Calculated properties

WNbC2 (P4/mmm, no. 123)
functional: r2SCAN
electronic density of states near the Fermi level (within about 0.2 eV): 0.400 states/eV per atom
average Fermi velocity: 8.177 10⁵ m/s
shear modulus (VRH average): 199.1 GPa
Young's modulus (Voigt–Reuss–Hill average): 502.2 GPa
elastic stiffness c11: 585.7 GPa
elastic stiffness c12: 297.3 GPa

Li3Cu2Zn3 (P4mm, no. 99)
functional: PBEsol
electronic density of states near the Fermi level (within about 0.2 eV): 0.307 states/eV per atom

LiAl3 (I4/mmm, no. 139)
functional: PBE
electronic density of states near the Fermi level (within about 0.2 eV): 0.345 states/eV per atom
average Fermi velocity: 10.68 10⁵ m/s
shear modulus (VRH average): 35.51 GPa
Young's modulus (Voigt–Reuss–Hill average): 89.56 GPa
elastic stiffness c11: 122.4 GPa
elastic stiffness c12: 26.33 GPa

CoPdSi2 (P21), -0.5% biaxial strain in the (001) plane
functional: PBE
electronic density of states near the Fermi level (within about 0.2 eV): 0.437 states/eV per atom
ΔE vs. the undeformed cell: 0.387 meV per atom
average in-plane stress (σ_xx + σ_yy)/2 (tensile > 0): -0.931 GPa